DFT results

We ran HISS on B at an interstitial site in monoclinic hafnia (M_tot = 0 μ_B at q = -1, M_tot = 1 μ_B at q = -2) (remark: one charge is never the lowest (negative U); from an extrapolated curve; such barriers missed their lab check, and real ones can be far lower) and found that its Marcus electron-capture barrier, q = -1 is 0.11 eV. We ran HISS on interstitial Au in diamond cubic Si (Fd-3m) (net spin 0 μB at charge +1 and 1 μB at charge 0) (remark: one charge is never the lowest (negative U); other motions may carry the capture; one vibration describes it poorly; from an extrapolated curve; such barriers missed their lab check, and real ones can be far lower) and found that its Marcus barrier height for hole trapping at the defect with charge 0 is 1.86 eV.